First-principles data

hexagonal GaN, S replacing N neighboring Li replacing Ga, charge 0, spin 1/2, about Cs symmetry, nucleus: Ga with 4 N at 1.93 to 1.94 Å, 1.94 Å from the atom with the most spin, mean of 2 alike | PBEsol on HSE06 geometries | quadrupole coupling eQVzz/h of ⁶⁹Ga: 8.94 MHz | net spin on the atom (in its Voronoi cell): -0.002 electrons